Computed values

* ZnPtO2 [#12]: HSE06 hybrid DFT theoretical band gap 1.30 eV
* W2MoO9 [P2]: HSE06 hybrid DFT theoretical band gap 3.59 eV
* Mg4ZrN4 [#63]: HSE06 hybrid DFT theoretical band gap 2.85 eV
* Ba9Pb16Zr6Ti2O25Se2S14 [Fmm2]: r2SCAN meta-GGA theoretical band gap 0.63 eV
* Mg2HgZnSb4 [Pc]: HSE06 hybrid DFT theoretical band gap 0.70 eV
* CuGe2O5 [#62]: HSE06 hybrid DFT theoretical band gap 4.35 eV
* LiBe2AlSe4 [#82]: evGW0 theoretical band gap 4.51 eV
* CaFe3Ti4O12 [#146]: HSE06 hybrid DFT theoretical band gap 2.19 eV
* In2Ti5O12 [#12]: r2SCAN meta-GGA theoretical band gap 2.20 eV
* beta-As2Te3: HSE06 hybrid DFT theoretical band gap 0.52 eV; vs lab value: As2Te3 (C2/m): band gap 1.0 eV (298 K)
* Li4Ba3As4 [#71]: HSE06 hybrid DFT theoretical band gap 0.53 eV
* BaLaNb2O3N3 [#1]: HSE06 hybrid DFT theoretical band gap 1.94 eV
* MnTcN [#186]: HSE06 hybrid DFT theoretical band gap 0.31 eV
* Ta3SiO6 [#166]: r2SCAN meta-GGA theoretical band gap 0.35 eV
* Hg2MoO4 [#7]: HSE06 hybrid DFT theoretical band gap 2.94 eV
* LiGa2Al4SnAs7 [#156]: HSE06 hybrid DFT theoretical band gap 1.35 eV